Computed values

RuCd2C6N6 [P-31m], Se substituting for N, 1 in 18 | DFT-PBEsol | net spin magnetization integrated over the cell: 1 μB | largest local magnetic moment (spin contribution): 0.343 μB
MnSb2Te4 [P-1], Cu substituting for Mn (site 2 of 2), 1 in 4 | DFT-HSE06 (remark: not the ground state; doubtful: it includes the strain energy of another functional's geometry) | substitution energy: 1.8 eV
ZnInAl10 [C2/m] | DFT-HSE06 | computed band gap: 0.0 eV
Ga2Te5 (digallium pentatelluride) [C2/m, monoclinic] | rVV10 (remark: without LO-TO splitting) | highest-frequency Γ mode without LO–TO splitting: 226 cm⁻¹
beta-MgMoO4 [C2/m], Mn substituting for Mo (site 2 of 2), 1 in 4 | DFT-r2SCAN (remark: doubtful) | substitution energy: 3.7 eV
Cd2HgZnTe4 [Amm2], Cu substituting for Zn, 1 in 4 | DFT-r2SCAN | lattice parameter along the a axis: 4.535 Å | cell length b: 9.099 Å | unit-cell edge length c: 12.88 Å | mean dopant–neighbour distance over the 4 closest atoms: 2.617 Å | lattice volume change on a per-atom basis: -1.062 %
CuPN2 [I-42d], F substituting for N, 1 in 16 | r2SCAN0 | computed maximum bandgap in the neighbourhood of the Fermi energy: 3.773 eV | computed ε(lowest unoccupied) − ε(highest occupied): 3.773 eV
beta-CoGa, Sc dopant on a Co site, 1 out of 16 | PBEsol+DMFT | maximum PM-phase persistent d-shell moment: 0.305 μB | maximum short-time (τ = 0) d-shell moment: 1.388 μB